DFT results

Task: estimate the DFT (r2SCAN) result for anti-CdI2-type CTa2 (+3.38% shear strain between [1-100] and [0001]) (remark: doubtful: the k-mesh, or the interpolation on it, may be too coarse).
Answer: electronic DOS in a window of about ±0.2 eV centered on the Fermi energy 0.227 states/eV per atom

Q: What does DFT (r2SCAN) give for Ba2TiPbO6 in P4/mmm?
A: The atomic volume is 14 Å^3/atom.

Task: estimate the DFT (r2SCAN) result for orthorhombic CoHf4 in Ibam, orthorhombic.
Answer: atomic volume 20 Å^3/atom

Q: What does HSE06+D3(BJ) give for C18H12N4 in P-1 (at 0.5 GPa) (remark: doubtful)?
A: The m_h* (harmonic average over directions) is 0.685 m₀.

Q: What does HSEsol give for tetragonal Fe2PtW in I-4m2, tetragonal?
A: The magnetization M is 1.0 μ_B/atom.

Q: What does r2SCAN+D3(BJ) give for gray As in R-3m, rhombohedral (+1.2% biaxial strain in the (0001) plane)?
A: The lowest ω_opt(Γ) (< 0 if imaginary) is 174.4 cm⁻¹.

Q: What does PET-OMat-S+D3(BJ) (machine-learned potential) give for monoclinic Al4O8Si in C2/m, monoclinic (-1.2% biaxial strain in the (001) plane)?
A: The atomic volume is 9 Å^3/atom.

Task: estimate the WC result for InBi in P-6m2 (+1% uniaxial strain along [0001]) (remark: doubtful: the k-mesh, or the interpolation on it, may be too coarse).
Answer: electronic DOS in a window of about ±0.2 eV centered on the Fermi energy 0.540 states/eV per atom

Task: estimate the r2SCANh result for orthorhombic Cd3MgSeTe3 in Amm2, orthorhombic.
Answer: calculated lowest direct band-gap energy E_dir 1.662 eV

Task: estimate the DFT (r2SCAN) result for trigonal OY2 in P-3m1, trigonal.
Answer: electronic DOS in a window of about ±0.2 eV centered on the Fermi energy 0.986 states/eV per atom, average electron speed at the Fermi level 2.943 10⁵ m/s, Hill-averaged shear modulus G_H 38.69 GPa, VRH Young's modulus 100.8 GPa, elastic stiffness c11 167.2 GPa and elastic stiffness c12 41.41 GPa

Task: estimate the HSE06+D3(BJ) result for trigonal Pd3S8Ta2 in P-3m1, trigonal.
Answer: calculated lowest direct band-gap energy E_dir 2.327 eV

Task: estimate the PET-OMat-S (machine-learned potential) result for hexagonal NiSiZr in P63mc, hexagonal.
Answer: Hill-averaged shear modulus G_H 90.96 GPa, VRH Young's modulus 227.0 GPa, elastic stiffness c11 271.0 GPa, elastic stiffness c12 100.4 GPa, elastic stiffness c13 98.17 GPa and elastic stiffness c33 222.3 GPa

Q: What does DFT (r2SCAN) give for AgCuIn in P-6m2?
A: The unit-cell edge length a is 4.609 Å, the unit cell dimension c is 11.15 Å, the ρ is 9.267 g/cm3, the average nearest-neighbor distance is 2.669 Å, the minimum distance from In to its nearest neighbors is 2.661 Å and the largest In–ligand distance in the first coordination shell is 3.066 Å.

Task: estimate the PBEsol+U result for rhombohedral FeIn2O6Sn in R-3, rhombohedral (spins ferromagnetic).
Answer: electronic DOS in a window of about ±0.4 eV centered on the Fermi energy 0.259 states/eV per atom, spin polarization P close to the Fermi level -85.73 % and largest atomic spin magnetic moment 3.990 μB

Q: What does DFT (LDA) give for VF3Cl in Pm-3m (remark: doubtful: the run may have ended in a false, metastable or unconverged electronic or spin state)?
A: The magnetization M is 0.2 μ_B/atom.

Q: What does OFR2 give for orthorhombic Bi2GaIn in Amm2, orthorhombic (remark: doubtful: it includes the strain energy of another functional's geometry)?
A: The energy per atom referenced to the I-42d atomic arrangement is 8.644 meV atom⁻¹.

Q: What does PET-OMAD-S (machine-learned potential) give for tetragonal Lu5SSe4 in I4/mmm, tetragonal?
A: The enthalpy of formation is -1.6 eV per atom.

Q: What does rev-vdW-DF2 give for triclinic C12H14N4O6Hg in P-1, triclinic?
A: The calculated lowest direct band-gap energy E_dir is 2.190 eV.

Task: estimate the PBEsol+DMFT result for Ni7Mg in Fm-3m.
Answer: calculated band-gap energy 0.0 eV

Q: What does EAM (force field) give for tetragonal AlMg2Pd in P4/mmm, tetragonal (-3.6% uniaxial strain along [100])?
A: The atomic volume is 19 Å^3/atom.

Q: What does DFT (PBEsol) give for cubic FeHfInRh in F-43m, cubic?
A: The atomic volume is 15 Å^3/atom.

Q: What does DFT (LDA) give for trigonal AsCsO2 in P3121, trigonal?
A: The atomic volume is 19 Å^3/atom.

Task: estimate the WC result for orthorhombic BaIn2Ir in Cmcm, orthorhombic.
Answer: electronic DOS in a window of about ±0.2 eV centered on the Fermi energy 0.527 states/eV per atom

Q: What does BEEF-vdW give for trigonal Se3Te5Ti3V in P3m1, trigonal?
A: The calculated band-gap energy is 0.0 eV.

Q: What does DFT (r2SCAN) give for HfFe4Al in F-43m (spins parallel)?
A: The electronic DOS in a window of about ±0.2 eV centered on the Fermi energy is 0.779 states/eV per atom, the spin polarization P close to the Fermi level is -25.35 % and the largest atomic spin magnetic moment is 2.268 μB.

Task: estimate the DFT (r2SCAN) result for 15R-SZn (+4.5% biaxial strain in the (0001) plane).
Answer: unit-cell edge length a 3.979 Å, unit cell dimension c 45.50 Å, ρ 3.890 g/cm3, average nearest-neighbor distance 2.344 Å, minimum distance from S to its nearest neighbors 2.342 Å and largest S–ligand distance in the first coordination shell 2.400 Å
Measurements on unstrained SZn (15R, R3m) find a = 3.82, c = 46.8 Å (hexagonal axes). Measurements on unstrained SZn (wurtzite, P63mc) find a density of 4.1 g/cm³ (300 K).

Task: estimate the PET-OMAD-S (machine-learned potential) result for monoclinic Ag5Cu3 in P2/m, monoclinic (+0.8% biaxial strain in the (001) plane).
Answer: atomic volume 15 Å^3/atom

Q: What does DFT (r2SCAN) give for RuPt4NiAl4 in Amm2?
A: The ρ is 11.89 g/cm3, the average nearest-neighbor distance is 2.487 Å, the unit-cell edge length a is 7.720 Å, the lattice constant b is 2.906 Å, the unit cell dimension c is 13.05 Å and the mean first-shell distance at the Al site is 2.529 Å.

Task: estimate the DFT (r2SCAN) result for triclinic AgCo9Cu2 in P-1, triclinic.
Answer: electronic DOS in a window of about ±0.4 eV centered on the Fermi energy 0.802 states/eV per atom, spin polarization P close to the Fermi level -68.30 % and largest atomic spin magnetic moment 1.975 μB

Q: What does BEEF-vdW give for orthorhombic Co4Ni in Immm, orthorhombic (-0.8% biaxial strain in the (100) plane)?
A: The atomic volume is 11 Å^3/atom.

Q: What does MACE-MPA-0 (machine-learned potential) give for tetragonal In3Mn2Pt in P4/mmm, tetragonal (remark: without LO-TO splitting)?
A: The maximum zone-center phonon frequency (no LO-TO splitting) is 164 cm⁻¹.

Task: estimate the DFT (PBEsol) result for orthorhombic O7TaY3 in Cmcm, orthorhombic (+6.75% shear strain between [001] and [100]).
Answer: average electron effective mass 0.92 m₀